r2SCAN meta-GGA run on trimolybdenum silicide (Mo3Si) [Pm-3n], vacancy-assisted manganese migration, on Mo's site, paired with a vacancy of Mo finished: q_Bader(Mn) at the transition state = 0.15 e, local magnetic moment on Mn in the transition state = 2.43 μB, relaxation volume ΔV_rel at the transition state = -5.9 Å3, minimum Mn-Mo distance at the transition state = 2.41 Å, minimum Mn-Si distance at the transition state = 2.51 Å